Computed values

With SevenNet-0+D3(BJ) (machine-learned potential), we obtain for rhombohedral Sb2S3 (diantimony trisulfide) (#166) a softest optical mode frequency at q = 0 (negative if unstable) of 41.23 1/cm.

With PET-MAD-S 1.6 (machine-learned potential), we obtain for orthorhombic ZrTi3V2N6 (#25) a softest optical mode frequency at q = 0 (negative if unstable) of -128.4 1/cm.